compound  space group  theory  remark  E_f [eV atom⁻¹]
Sc3AgAs2Se2  P-4m2  LDA  -  -0.90
Be2CuScTe4  I-42m  GAM  doubtful: it includes the strain energy of another functional's geometry  -0.03